Q: What does r²SCAN give for Li4Bi4SeS3 in Cm?
A: The mean distance from S to its 5 nearest neighbours is 2.513 Å and the mean distance from Se to its 5 nearest neighbours is 2.614 Å.

Task: estimate the r2SCAN+D3(BJ) result for Nb$_3$SeS in Cmcm.
Answer: mean distance from S to its 5 nearest neighbours 2.564 Å